At the r2SCAN level, AlNZn (Pm) shows an energy of formation of -1.04 eV/atom.
According to r2SCAN, Chevrel-phase Mo6NiTe8 (P-1) has a density of 7.58 g/cm³, an energy above competing phases of 95 meV/atom, a cohesive energy of 3.96 eV/atom and a states at Fermi level of 0.39 per eV per atom.
At the r2SCAN level, CoHf2P4Sr (Cmcm) shows a largest atomic moment of 1.35 μB, a magnetisation of 0.00 T, a size of the spin polarisation at Fermi level of 0.00 % and a lead of parallel spins over the best other order of -44 meV per magnetic atom.
According to r2SCAN, CuHf2O5 (Pc) has a density of 8.69 g/cm³, an energy above competing phases of 58 meV/atom and a cohesive energy of 6.84 eV/atom.
According to HSE06, O8SiTi3 (P21/c) has a bulk modulus in HSE06 of 247 GPa, a shear modulus in HSE06 of 140 GPa and a Young's modulus in HSE06 of 352 GPa.
At the r2SCAN level, Y2ZrNi3Si3 (P-6m2) shows a bulk modulus of 124 GPa.
According to r2SCAN, Al6C6Cr8ScZr3 (Cm) has a largest atomic moment of 1.37 μB, a magnetisation of 0.00 T, a size of the spin polarisation at Fermi level of 5 % and a lead of parallel spins over the best other order of -53 meV per magnetic atom.
According to r²SCAN+U, Cu2GeO6Si (Pmma) has a net moment of 0.00 μB/atom.
At the r2SCAN level, a CoFeTe2(111) slab (Pc) (remark: may be polar) shows a surface energy of 0.37 J/m2.
At the r²SCAN+rVV10 level, CdSnSb2 (Pmma) shows a net moment of 0.00 μB/atom.
At the r2SCAN level, a HfMnSi(101) slab (Pnma) shows a work function of 3.76 eV.
At the BEEF-vdW level, Y3ScO6 (R-3) (compare: mixture) shows a formation energy in BEEF-vdW of -3.627 eV per atom, a spread of the formation energy over BEEF-vdW's ensemble of 0.335 eV per atom, a spread of the energy above the mixture of its competing phases of 2 meV per atom and a share of the ensemble in which it lies below the mixture of its competing phases of 92 %.